{"compound": "(130)-oriented La3AlO6 surface", "space_group": "Cmc21", "system": "top layer O, then La", "method": "DFT (r2SCAN)", "surface energy σ [J m-2]": 1.2}
{"compound": "Al2.533Y1.467C3", "space_group": "R-3m", "system": "random alloy", "method": "hybrid DFT (HSE06)", "remark": "The cell didn't keep the structure that is given, since its atoms moved up to 1.5 Å from their sites, so its values are those of a distorted form", "computed Eg^SOC [eV]": 1.26}
{"compound": "ZnRh2Se4", "space_group": "Fd-3m", "system": "substitutional thulium on the zinc site, optimal growth conditions for forming the defect", "method": "r²SCAN with HSE06 band edges", "remark": "further charges may be stable", "midgap formation energy [eV]": 1.67}
{"compound": "stannite-type Cu2CdGeTe4", "system": "cadmium on the copper site, optimal growth conditions for forming the defect", "method": "r²SCAN+rVV10 with HSE06 band edges", "formation energy (charge +1, Fermi level at VBM) [eV]": 0.11, "formation energy (charge 0, Fermi level at VBM) [eV]": 0.78}
{"compound": "(001)-oriented HoNiAl2 surface", "space_group": "Cmcm", "system": "top layer Al, then HoNi", "method": "DFT (r2SCAN)", "average surface stress (fxx + fyy)/2 (positive in tension) [N/m]": 1.2}
{"compound": "ordered ZnSe0.875S0.125", "space_group": "F-43m", "system": "selenium on the zinc site, on the 16e position, fractional coordinates 0.62, 0.62, 0.62", "method": "r²SCAN with HSE06 band edges", "remark": "further charges may be stable", "E_ZPL (hole capture, initial charge -2) [eV]": 1.78, "Franck–Condon shift for hole capture at charge -2 [eV]": 0.62, "average phonon energy for hole capture in charge state -2 [meV]": 15, "lower bound on the HR factor for hole capture at charge -2": 41.7, "classical hole capture barrier from the configuration coordinate diagram (initial charge -2) [eV]": 0.55, "emission maximum assuming radiative hole capture by a center of charge -2 [eV]": 1.16}
{"compound": "Cu2O", "space_group": "Pn-3m", "system": "Cl on O's site next to Zn on Cu's site", "method": "hybrid DFT (HSE06)", "remark": "the host may rearrange around Cl_O–Zn_Cu(-2); the host may rearrange around Cl_O(-1)", "complex binding energy (Cl_O⁻¹ + Zn_Cu⁻¹ → (Cl_O-Zn_Cu)⁻², energy released on pairing) [eV]": 0.90}
{"compound": "B19 TiPd", "space_group": "Pmma", "system": "neutral Pd vacancy, Pd-rich", "method": "DFT (r2SCAN)", "ΔEf [eV]": 2.6}
{"compound": "(100)-oriented Fe5Al6 surface", "space_group": "Immm", "system": "top layer Fe5Al6, then Fe5Al6", "method": "DFT (r2SCAN)", "surface relaxation Δz of the outer Al atoms (relative to the slab center, outward positive) [angstrom]": 0.12}
{"compound": "K2TeI6", "space_group": "P21/c", "system": "potassium vacancy", "method": "r²SCAN+rVV10 with HSE06 band edges", "remark": "further charges may be stable", "(-1/0) CTL above the VBM [eV]": 0.47, "(-1/0) CTL below the CBM [eV]": 1.70}
{"compound": "C12H8CdN8S2", "space_group": "P-1", "method": "r²SCAN+rVV10", "monolayer thickness t (top to bottom atomic plane) [angstrom]": 4.22, "bulk layer spacing d [angstrom]": 5.34, "d_min (interlayer, atom to atom) [angstrom]": 2.59}
{"compound": "anti-bixbyite Mg3As2", "system": "substitutional copper on the magnesium site", "method": "r²SCAN with HSE06 band edges", "remark": "further charges may be stable", "number of unpaired spins in charge state 0": 1, "number of unpaired spins in charge state -1": 0.00}
{"compound": "(010)-oriented Sr3Ge2B6O16 surface", "space_group": "P-1", "system": "top layer Sr, then O, from the bulk band edges", "method": "hybrid DFT (HSE06)", "IP [eV]": 6.8}
{"compound": "(101)-oriented Ag2CdGeS4 surface", "space_group": "I-42m", "system": "top layer a half layer of Cd, then S, from the bulk band edges", "method": "DFT (r2SCAN)", "IP [eV]": 5.7}
{"compound": "(210)-oriented ordered Mg0.25Cd0.75O surface", "space_group": "P-43m", "system": "top layer a half layer of Cd, then O, Mg (out of MgCd) and O and, on the other side, top layer Cd (out of MgCd), then O, a half layer of Cd and O", "method": "DFT (r2SCAN)", "averaged surface energy E_surf [J m-2]": 1.34, "energy of occupied surface states above the valence band maximum [eV]": 0.22, "average of the principal surface stresses (mean of both faces, tension positive) [N/m]": -0.5}
{"compound": "(001)-oriented Sc4Pd3Cu surface", "space_group": "P4/mmm", "system": "top layer Sc, then Pd, Sc, Pd, Sc and Cu and, on the other side, top layer Pd, then Sc and Cu", "method": "DFT (r2SCAN)", "averaged surface energy E_surf [J m-2]": 1.65, "average of the principal surface stresses (mean of both faces, tension positive) [N/m]": 0.7}